r2SCAN+rVV10 run on W(110) surface, no adsorbates or surface termination groups, reaction SiH3* → SiH2* + H* (further dissociation; following SiH4 → SiH3* + H*; the grafted Si is bonded to three W of the surface), 1.13 nm² supercell finished: d(Si–H) at the TS (bond cleaved) = 2.04 Å, lower bound on the imaginary frequency of the transition state = 525 cm⁻¹
DD-RSH-CAM run on romarchite (SnO), hydrogen interstitial (remark: this charge state isn't settled) finished: minimum H–Sn interatomic distance in charge state +1 = 1.69 Å
binary-encounter-Bethe (BEB) theory on Hartree-Fock orbitals with an ωB97M-V threshold run on gaseous B(GeH3)Cl2, name: dichloro(germyl)borane (remark: not checked against measurements) finished: total electron ionization cross section at 100 eV = 11.5 Å², total electron ionization cross section at 200 eV = 8.74 Å², total electron ionization cross section at 500 eV = 4.95 Å², total electron ionization cross section at 1000 eV = 2.96 Å²
r2SCAN+rVV10 run on single Al atom on free-standing graphene with a C monovacancy whose 3 edge atoms are substituted by N, at the saddle point for penetration through the sheet (remark: the spin state depends on the k-mesh) finished: Hirshfeld magnetic moment of Al = 0.02 μB, N↑ − N↓ = 1 μB
r²SCAN run on 4H-SiC, oxygen replacing carbon, lattice site of multiplicity 2 and Wyckoff letter b, bonded to 4 Si, bond lengths averaging 1.88 Å finished: minimum O–Si interatomic distance in charge state +1 = 1.85 Å, magnitude of the O displacement from its lattice site for defect charge +1 = 0.40 Å, minimum O–Si interatomic distance in charge state 0 = 1.77 Å, magnitude of the O displacement from its lattice site for defect charge 0 = 0.66 Å
RPBE run on epitaxial Pt film lattice-matched in plane to bare cubic TaN(100) (remark: the same calculation in r2SCAN+rVV10 missed its lab check on wetting; depends on the slab's thickness, as the crystal is unstable; includes a change of the substrate itself; a soft, vacancy-free slab, unlike the real crystal; the slab's layers can slide, which moves energies by 0.2 eV) finished: formation energy per atom of monolayer 1 relative to the unstrained bulk metal (negative = wetting) = -0.18 eV, layer 2 addition energy per atom, relative to the equilibrium bulk metal = 0.67 eV, formation energy of the first monolayer per unit area, from the bulk metal and the bare substrate = -0.31 J/m2, monolayer binding energy per adatom, relative to atoms in vacuum, for the first ML (> 0 if bound) = 5.01 eV
transition-state theory on r2SCAN+rVV10 run on amorphous HfO2 surface bearing 6.7 OH groups per nm², reaction OH* + BuCCH → C6H9* + H2O (BuCCH = 1-hexyne), in-plane cell area 1.19 nm², pressure of the gas 10 Pa (remark: not checked against measurements; one patch of a glass that a learned potential made) finished: E_a,des of the gaseous product at 250 °C (Arrhenius) = 0.84 eV, log10(A_des / s⁻¹) for the gaseous product at 250 °C = 16.6, log10 of the desorption rate constant of the gaseous product in s⁻¹ at 250 °C = 8.5
ωB97X-D3(BJ) run on the gas-phase reaction CH3CH2OH + Si(O)(OSiH3)3 → CH2CH2OH + Si(OH)(OSiH3)3, second reactant: a molecular model of a non-bridging oxygen, which is an Si-O radical; surface modeled: silica finished: length of the reacting C–H bond in the first reactant = 1.10 Å, Mayer bond order of the reacting C-H bond in the first reactant = 0.97, C Hirshfeld charge (reaction site, first reactant) = -0.12 e
transition-state theory on r2SCAN+rVV10 with PBEsol's prefactor run on a single Ru adatom at an A step (with a square microfacet), with Ta in every third site of its edge, of Ru(0001) (remark: this method missed its lab check on barriers; the program warned about an electronic state; the slab's magnetism may be an artefact; the added element's arrangement is assumed; the prefactor is assumed, and may be tenfold off) finished: k_ex,down per path (T = 25 °C) = 180000 s⁻¹, k_ex,down per path (T = 100 °C) = 5.2e+06 s⁻¹, k_ex,down per path (T = 250 °C) = 2.4e+08 s⁻¹, k_ex,down per path (T = 400 °C) = 2e+09 s⁻¹
PBEsol ΔSCF on r2SCAN geometries run on InGaZnO4 in P2/m, phosphorus replacing oxygen, Ga and Zn ordered in rows, charge +1, on the O site with 2 Ga at 1.90 Å and 2 Zn at 1.99 to 2.34 Å, atom: O with 1 P at 1.71 Å and 1 In at 2.13 Å, 1.7 Å from the defect (remark: such values missed their lab check) finished: O 1s XPS chemical shift vs. the equivalent site in the defect-free crystal = 1.18 eV, O 1s XPS chemical shift vs. the mean of all oxygen sites in the defect-free crystal = 0.94 eV
RPBE//r2SCAN+rVV10 run on TiN(111), with a full layer of O in the places of the next N, after adsorbing 19.4 F per nm², reaction 1/2 F2(g) → F(surface), 0.93 nm² supercell (remark: not checked against measurements; a rebuilt layer, which a real surface needn't reach) finished: cumulative average reaction energy up to this coverage, starting from zero = -3.23 eV, average ΔE of reaction over the coverage range from 12.9 per nm² to the present coverage = -3.18 eV
optB88-vdW//r2SCAN+rVV10 run on amorphous Si3N4 with 4.3 NH2 and 4.3 NH per nm², reaction N-H* + Ru(cymene)(chd) → N-Ru(chd)(cymene·H)* (Ru(cymene)(chd) = (1,3-cyclohexadiene)(p-cymene)ruthenium), 1.16 nm² cell (remark: not checked against measurements; its edge-sharing tetrahedra may be unusually reactive; one patch of a glass that a learned potential made; the slab has a lower form) finished: reaction energy from the separated reactants to the adsorbed products = 0.08 eV
r2SCAN+rVV10 run on ML MoSe2/ML Ga2Se3 vdW heterostructure (Ga2Se3 in the polar α-In2Se3 phase), 2×2 MoSe2 on the octahedral side of a √3×√3 polar layer strained to match, 30° twist, P away from MoSe2 (remark: not checked against measurements) finished: ΔE_v (MoSe2 edge minus polar-layer edge) = 0.847 eV, top of the MoSe2 valence band referred to the vacuum level under the polar layer = -4.360 eV, CB offset of MoSe2 measured from the polar layer's CB edge = 0.964 eV, conduction-band minimum (CBM) energy of MoSe2, with the vacuum level below the polar layer set to zero = -2.770 eV
r2SCAN+rVV10 run on lone Ir adatom on Ir(111) strained biaxially by −3% finished: nearest-neighbor Ir distance at the saddle point of the minimum-barrier hop = 2.42 Å, elevation above the unadsorbed surface's outermost atom at the activated state of the easiest hop = 2.00 Å, QTAIM (Bader) charge at the saddle point of the lowest-barrier hop = -0.02 e, absolute Hirshfeld spin moment of the adatom at the saddle point of the easiest hop = 1.12 μB
rev-vdW-DF2 run on SiClI(a) → SiCl(a) + I(a) on the Si-terminated (10-12) face of TaSi2 (remark: not checked against measurements; the surface itself rearranges) finished: ΔE_r (each adsorbed species calculated separately) = -0.96 eV
rev-vdW-DF2 run on GaMe3 adsorbed on bare Rh(111), coverage 1.01 per nm², reacted: split into GaCH3 (on Rh) and 2 × CH3 (on Rh), 2 Ga-C bonds opened (remark: the same calculation in r2SCAN+rVV10 missed its lab check) finished: reaction energy for chemisorption from the gas, with reaction at the surface (negative = exothermic) = -2.62 eV